When the Al-for-Si substitution in the near-interface region of SiO<sub>2</sub> on polar-oriented 4H-SiC (5.9 Å into the 4H-SiC from its (0001) silicon-face interface with SiO<sub>2</sub> (interface 1)) is calculated with HISS (remark: one site in one model; shallow levels aren't counted), the equilibrium charge state for E<sub>F</sub> = E<sub>VBM</sub> of 4H-SiC is 0.00 e and the stable charge state for E<sub>F</sub> at the 4H-SiC conduction band minimum is -1 e.